| formula | symmetry | system | method | remark | result | measured |
|---|---|---|---|---|---|---|
| Co3Li7O10 | C2/m, no. 12 | species: O2, start: crystal | r2SCAN+U | the crystal is unstable | energy to give off O2 -0.52 eV per molecule | - |
| BLi3O5Si | P21, no. 4 | - | hybrid DFT (HSE06) | - | computed least direct gap 8.22 eV | - |
| β-As2Mg3 | - | - | DFT (r2SCAN) | - | density 3.49 g/cm³; energy above competing phases 31 meV/atom; cohesive energy 2.94 eV/atom | As2Mg3 (Mn2O3 type, Ia-3): density 3.138 g/cm³ (X-ray) |
| RbNaBeF4 | P3 | - | DD-r2SCANH with spin-orbit coupling | - | computed band gap 13.05 eV | - |
| hemimorphite (Zn4Si2O7(OH)2·H2O) | - | - | hybrid DFT (HSE06) | - | computed least direct gap 5.49 eV | - |
| HfO6Sr2Zr | I4/m, no. 87 | - | hybrid DFT (HSE06) | - | volume 13.8 Å³/atom | - |
| F6MnV | R-3, no. 148 | - | r2SCAN+U | - | volume 13.2 Å³/atom | - |
| Heusler Co2MnSb | - | - | DFT (r2SCAN) | - | shear modulus 89 GPa; Young's modulus 231 GPa | - |